Simulation summary

According to PBEsol, a (0001) surface slab of SiO$_{2}$ (around 9 angstroms thick, outermost oxygen swapped out for sulfur) has an ionization potential of 7.14 eV. According to PBEsol, a (10$\bar{1}$0) surface slab of TaN (around 8 angstroms thick, outermost tantalum swapped out for niobium) has a density of states within about 0.2 eV of the Fermi level of 0.416 states/eV per atom. According to PBE, the (110) surface of zinc-blende GaSb (space group F-43m) (17.6 Å film) has a surface energy of 0.45 J/m2. According to rSCAN, TlIn$_{2}$SbS$_{4}$ (space group I$\bar{4}$2m) (remark: doubtful: it includes the strain energy of another functional's geometry) has an energy of mixing from Tl3SbS4 and In3SbS4 in the I-43m structure of 0.190 meV/atom. According to WC, the (110) face of β-tin Si (space group I4$_{1}$/amd) (6.7 Å slab) has a density of states within about 0.2 eV of the Fermi level of 0.443 states/eV per atom. According to PBE, the (100) surface of NbNi3 (space group Pmmn) (4.3 Å film) has a work function of 4.77 eV. At the PBEsol level, a neutral Ba vacancy in BaAgAs (space group P6$_{3}$/mmc) (24-atom simulation cell, with respect to the elemental phases) shows a formation energy of 4.12 eV. According to vdW-DF, WMo3N4 (space group P-6m2) has a density of states within about 0.4 eV of the Fermi level of 0.387 states/eV per atom. At the PBE level, the (11$\bar{2}$0) face of VSiC$_{2}$ (space group P3m1) (7.8 Å slab) (remark: doubtful: it includes the strain energy of another functional's geometry) shows a surface energy of 2.32 J/m2. At the LDA level, ordered Cd$_{0.25}$Hg$_{0.25}$Zn$_{0.5}$Se$_{0.25}$S$_{0.75}$ (space group Pm) shows an electron effective mass of 0.06 m_e. At the PBE level, a (100) surface slab of ordered Mg$_{0.5}$Zn$_{0.5}$ (~8 Å slab cut parallel to {11-20} of the hexagonal parent structure, with In occupying the outermost Mg sites) shows a work function of 3.98 eV. At the LDA level, an As-on-Se substitution (site 1 of 3) in SnPtSSe$_{3}$ (space group P3m1) (1 out of 12) shows a density of states within about 0.4 eV of the Fermi level of 0.256 states/eV per atom. At the PBE level, PtRuPd$_{2}$Ni$_{2}$Si$_{3}$ (space group Amm2) shows a volume of 13.4 Å³/atom. At the PET-OMat-S (machine-learned potential) level, a neutral As vacancy (site 3 of 4) in Al$_{3}$PAs$_{2}$ (space group Cm) (36-atom simulation cell, with respect to the elemental phases) shows a formation energy of 3.65 eV. At the PBEsol level, the (110) surface of rutile SnO2 (space group P42/mnm) (13.5 Å film) shows a mean distance to the nearest neighbour of 2.033 Å, a distance between the film's outermost nuclei of 12.97 Å and a shortest distance between two atoms of 1.992 Å. According to r²SCAN+SOC, MoRu3 (space group P63/mmc) has a density of states within about 0.4 eV of the Fermi level of 0.908 states/eV per atom. At the PBEsol level, an As-on-Si substitution (next to 4 Si) in Si$_{3}$C (space group P$\bar{4}$m2) (+1.2% biaxial strain in the (001) plane, 1/24 doping) shows a density of states within about 0.4 eV of the Fermi level of 0.109 states/eV per atom. At the PBEsol level, the (010) face of Mg$_{2}$ZnO$_{3}$ (space group Immm) (8.5 Å slab) shows an ionization potential of 5.03 eV. According to PBEsol, a neutral Lu vacancy in CsLuS$_{2}$ (space group P6$_{3}$/mmc) (32 atoms/cell) (remark: doubtful) has a net spin moment of the cell of 1.265 μB and a largest spin moment on one atom of 0.117 μB. According to rev-vdW-DF2, a (100) surface slab of TaW (around 11 angstroms thick, outermost tungsten swapped out for ruthenium) has a work function of 4.25 eV. At the PBE level, the (110) surface of NiCuSe2S2 (space group P2/m) (8.7 Å film) shows a density of states within about 0.2 eV of the Fermi level of 0.583 states/eV per atom. According to BLYP+D3(BJ), the (010) surface of CuTe2Br (space group P21/c) (7.2 Å film) has an ionization potential of 5.13 eV. At the HSE06@PBE level, a free-standing 2D crystal of ordered In$_{0.5}$Ga$_{0.5}$S (space group R3m) (layer number N = 1) shows a computed band gap of 2.83 eV. According to AM05, RbMnTe2 (space group I-4m2) (remark: doubtful: it includes the strain energy of another functional's geometry) has a formation energy of -0.36 eV/atom.